DFT results

Formula; Functional; Remark; ΔH_f(q = 0) vs bcc K [eV]
potassium ad-atom on a free-standing InSe sheet one layer thick; r²SCAN+rVV10; "depends on the cell's size; not checked against measurements"; -1.03